{"formula": "adsorbate-free MgO(100)", "case": "ordered monolayer of the thiol C4H10S (R-SH → RS* + H*, R = butyl, H* on a surface anion), molecular coverage 3.79 nm⁻², 1 per periodic cell", "xc": "r²SCAN+rVV10 on rev-vdW-DF2 geometries", "remark": "not checked against measurements; protons moved, so the layer isn't quite the equation's product", "reaction energy per molecule relative to the uncoated surface and gas-phase molecules (negative = favorable) [eV]": -0.77}
{"formula": "adsorbate-free ZrN(100)", "case": "ordered monolayer of the amine C6H7N (R-NH2 → RNH2*, R = phenyl), molecular coverage 3.18 nm⁻², 1 per periodic cell", "xc": "r²SCAN+rVV10 on rev-vdW-DF2 geometries", "remark": "not checked against measurements", "reaction energy per molecule relative to the uncoated surface and gas-phase molecules (negative = favorable) [eV]": -1.41, "φ (uncoated substrate) [eV]": 2.28}
{"formula": "(111) face of bare rhodium", "case": "ordered monolayer of the alcohol C4H10O (R-OH → RO* + ½ H2, R = butyl), molecular coverage 4.02 nm⁻², 1 per periodic cell", "xc": "BEEF-vdW on rev-vdW-DF2 geometries", "remark": "not checked against measurements", "reaction energy per molecule relative to the uncoated surface and gas-phase molecules (negative = favorable) [eV]": -0.26, "φ (uncoated substrate) [eV]": 5.35}
{"formula": "(111) face of bare gold", "case": "ordered monolayer of the carboxylic acid C11H5F17O2 (R-COOH → RCOO* + ½ H2, R = 1H,1H,2H,2H-perfluorodecyl), molecular coverage 2.29 nm⁻², 1 per periodic cell", "xc": "BEEF-vdW on rev-vdW-DF2 geometries", "remark": "not checked against measurements; without the herringbone reconstruction", "reaction energy per molecule relative to the uncoated surface and gas-phase molecules (negative = favorable) [eV]": -0.27, "φ (uncoated substrate) [eV]": 5.38}
{"formula": "(111) face of bare nickel", "case": "ordered monolayer of the alkyne C10H18 (R-C≡CH → RCC* + ½ H2, R = octyl), molecular coverage 5.5 nm⁻², 2 per periodic cell", "xc": "BEEF-vdW on rev-vdW-DF2 geometries", "remark": "not checked against measurements", "reaction energy per molecule relative to the uncoated surface and gas-phase molecules (negative = favorable) [eV]": -1.59, "φ (uncoated substrate) [eV]": 5.28}
{"formula": "bare Ir(111)", "case": "ordered monolayer of the thiol C12H10S (R-SH → RS* + ½ H2, R = biphenyl-4-yl), 4.49 molecules per nm², 2 per cell", "xc": "BEEF-vdW on rev-vdW-DF2 geometries", "remark": "not checked against measurements; a thicker slab probably binds a little more strongly", "reaction energy per molecule relative to the uncoated surface and gas-phase molecules (negative = favorable) [eV]": -1.31}
{"formula": "4H-SiC(0001) slab whose top Si atoms each carry one OH", "case": "ordered monolayer of the aminosilane C15H36N2Si (O-H* + R-SiMe2(NMe2) → O-SiMe2R* + HNMe2, R = 11-aminoundecyl), molecular coverage 2.44 nm⁻², 1 per periodic cell", "xc": "BEEF-vdW on rev-vdW-DF2 geometries", "remark": "not checked against measurements; on the hexagonally stacked one of this polytype's two terraces", "reaction energy per molecule relative to the uncoated surface and gas-phase molecules (negative = favorable) [eV]": -0.47}
{"formula": "clean anatase TiO2(101) surface", "case": "ordered monolayer of the alcohol C10H5F17O (R-OH → RO* + H*, R = 1H,1H,2H,2H-perfluorodecyl, H* on a surface anion), molecular coverage 2.58 nm⁻², 1 per periodic cell", "xc": "optB88-vdW on rev-vdW-DF2 geometries", "remark": "not checked against measurements; protons moved, so the layer isn't quite the equation's product", "reaction energy per molecule relative to the uncoated surface and gas-phase molecules (negative = favorable) [eV]": -2.25}
{"formula": "unpassivated (110) face of rutile-structured SnO2", "case": "ordered monolayer of the thiol C12H10S (R-SH → RS* + H*, R = biphenyl-4-yl, H* on a surface anion), molecular coverage 2.33 nm⁻², 1 per periodic cell", "xc": "BEEF-vdW on rev-vdW-DF2 geometries", "remark": "not checked against measurements; sensitive to the slab's thickness", "reaction energy per molecule relative to the uncoated surface and gas-phase molecules (negative = favorable) [eV]": -2.14}
{"formula": "(110)-oriented silicon passivated with one hydrogen atom on each topmost atom", "case": "ordered monolayer of the alkene C20H40 (Si-H* + R-CH=CH2 → Si-CH2CH2R*, R = octadecyl), molecular coverage 4.79 nm⁻², 2 per periodic cell", "xc": "BEEF-vdW on rev-vdW-DF2 geometries", "remark": "not checked against measurements", "reaction energy per molecule relative to the uncoated surface and gas-phase molecules (negative = favorable) [eV]": -2.20}
{"formula": "(111) face of bare silver", "case": "ordered monolayer of the carboxylic acid C11H5F17O2 (R-COOH → RCOO* + ½ H2, R = 1H,1H,2H,2H-perfluorodecyl), molecular coverage 2.78 nm⁻², 1 per periodic cell", "xc": "r²SCAN+rVV10 on rev-vdW-DF2 geometries", "remark": "not checked against measurements", "reaction energy per molecule relative to the uncoated surface and gas-phase molecules (negative = favorable) [eV]": -1.27, "φ (uncoated substrate) [eV]": 4.53}
{"formula": "bare tetragonal SrTiO3(001), SrO-ended", "case": "ordered monolayer of the phosphonic acid C8H19O3P (R-PO(OH)2 → RPO3H* + H*, R = octyl, H* on a surface anion), 3.3 molecules per nm², 1 per cell", "xc": "optB88-vdW on rev-vdW-DF2 geometries", "remark": "not checked against measurements", "reaction energy per molecule relative to the uncoated surface and gas-phase molecules (negative = favorable) [eV]": -3.89}